Q: What does r²SCAN+rVV10 give for HBr/GaAs(110) (4.4 molecules nm⁻² adsorbed on the clean surface) (lateral cell area of 1.35 nm²)?
A: The mean net atomic charge (Bader) of added Br with 1 Ga neighbours is -0.52 e and the mean Br-Ga bond distance for added Br coordinated to 1 Ga is 2.317 Å.

Task: estimate the r²SCAN+rVV10 result for initially bare α-Al2O3(0001), after replacing 10.2 O per nm² by S (lateral cell area of 1.37 nm²) (remark: a rebuilt layer, which a real surface needn't reach).
Answer: mean net atomic charge (Bader) of added S with 3 Al neighbours -1.57 e and mean S-Al bond distance for added S coordinated to 3 Al 2.325 Å

Task: estimate the r²SCAN+rVV10 result for Cl/Ta(110) with 9.8 Cl atoms nm⁻² adsorbed on the originally clean surface (lateral cell area of 0.92 nm²).
Answer: mean net atomic charge (Bader) of added Cl with 3 Ta neighbours -0.67 e and mean Cl-Ta bond distance for added Cl coordinated to 3 Ta 2.567 Å

Task: estimate the r²SCAN+rVV10 result for the previously adsorbate-free (110) face of rutile-structure GeO2 loaded with 3.7 HCl per square nanometer (lateral cell area of 1.07 nm²) (remark: sensitive to the slab's thickness).
Answer: mean net atomic charge (Bader) of added H with 1 O neighbours 0.64 e and mean H-O bond distance for added H coordinated to 1 O 0.988 Å

Q: What does r²SCAN+rVV10 give for initially bare Si(111), with adatoms and rest atoms (2×2), after adsorbing 11.7 I per nm² (1.53 nm² cell) (remark: a rebuilt layer, which a real surface needn't reach)?
A: The mean net atomic charge (Bader) of added I with 1 Si neighbours is -0.47 e and the mean I-Si bond distance for added I coordinated to 1 Si is 2.484 Å.

Q: What does r²SCAN+rVV10 give for HF/4H-SiC(11-20) at 14.9 HF nm⁻², from the clean surface (lateral cell area of 1.07 nm²) (remark: a rebuilt layer, which a real surface needn't reach)?
A: The mean net atomic charge (Bader) of added F with 1 Si neighbours is -0.87 e and the mean F-Si bond distance for added F coordinated to 1 Si is 1.597 Å.

Task: estimate the r²SCAN+rVV10 result for F-substituted AlN(0001) (2.0 N per nm² → 3 F each, F/Al_top = 3/4) (lateral cell area of 1.00 nm²) (remark: a rebuilt layer, which a real surface needn't reach; the polar slab has an unscreened field).
Answer: mean net atomic charge (Bader) of added F with 2 Al neighbours -0.90 e and mean F-Al bond distance for added F coordinated to 2 Al 1.934 Å

Q: What does r²SCAN+rVV10 give for hydroxylated monoclinic ZrO2(001), with 7.5 bridging OH per nm², after replacing 0.9 OH per nm² by F (1.07 nm² cell)?
A: The mean net atomic charge (Bader) of added F with 2 Zr neighbours is -0.77 e and the mean F-Zr bond distance for added F coordinated to 2 Zr is 2.151 Å.

Q: What does r²SCAN+rVV10 give for initially bare hexagonal La2O3(0001), after adsorbing 11.6 HF per nm² (1.20 nm² cell) (remark: a rebuilt layer, which a real surface needn't reach)?
A: The mean net atomic charge (Bader) of added H with 1 O neighbours is 0.59 e and the mean H-O bond distance for added H coordinated to 1 O is 0.971 Å.

Q: What does r²SCAN+rVV10 give for initially bare α-quartz SiO2(0001), closed by siloxane bridges, after replacing 0.7 O per nm² by S (lateral cell area of 1.44 nm²)?
A: The mean net atomic charge (Bader) of added S with 2 Si neighbours is -1.44 e and the mean S-Si bond distance for added S coordinated to 2 Si is 2.076 Å.

Q: What does r²SCAN+rVV10 give for I/Ru(10-10) with 6.5 I atoms nm⁻² adsorbed on the originally clean surface (lateral cell area of 0.92 nm²) (remark: its electronic state is in doubt; r2SCAN+rVV10's magnetism here may be an artefact)?
A: The mean net atomic charge (Bader) of added I with 3 Ru neighbours is -0.17 e and the mean I-Ru bond distance for added I coordinated to 3 Ru is 2.739 Å.

Task: estimate the r²SCAN+rVV10 result for Ge(100)-(2×1), with one Cl on each dimer atom, after replacing 1.6 Cl per nm² by F (1.28 nm² cell).
Answer: mean net atomic charge (Bader) of added F with 1 Ge neighbours -0.70 e and mean F-Ge bond distance for added F coordinated to 1 Ge 1.738 Å

Task: estimate the r²SCAN+rVV10 result for bare m-HfO2(001) + 11.4 HBr(ads)/nm² in a rearranged geometry (lateral cell area of 1.05 nm²) (remark: a rebuilt layer, which a real surface needn't reach).
Answer: mean net atomic charge (Bader) of added Br with 1 Hf neighbours -0.61 e and mean Br-Hf bond distance for added Br coordinated to 1 Hf 2.589 Å

Q: What does r²SCAN+rVV10 give for GaN(0001) having three Ga–NH2 and one Ga–NH3 per four top-layer Ga atoms, with 2.9 Ga–NH2 per nm² then converted to Ga–Br (lateral cell area of 1.05 nm²) (remark: a rebuilt layer, which a real surface needn't reach; the polar slab has an unscreened field)?
A: The mean net atomic charge (Bader) of added Br with 1 Ga neighbours is -0.60 e and the mean Br-Ga bond distance for added Br coordinated to 1 Ga is 2.389 Å.

Q: What does r²SCAN+rVV10 give for initially bare Mo(100), after adsorbing 10.1 Br per nm² (0.79 nm² cell) (remark: r2SCAN+rVV10's magnetism here may be an artefact)?
A: The mean net atomic charge (Bader) of added Br with 2 Mo neighbours is -0.50 e and the mean Br-Mo bond distance for added Br coordinated to 2 Mo is 2.621 Å.

Q: What does r²SCAN+rVV10 give for initially clean cubic TaN(100) with 1.3 nm⁻² of N replaced, each by 2 O (lateral cell area of 0.77 nm²) (remark: a rebuilt layer, which a real surface needn't reach; r2SCAN+rVV10's magnetism here may be an artefact; the starting surface has a lower form)?
A: The mean net atomic charge (Bader) of added O with 2 Ta neighbours is -1.20 e and the mean O-Ta bond distance for added O coordinated to 2 Ta is 1.910 Å.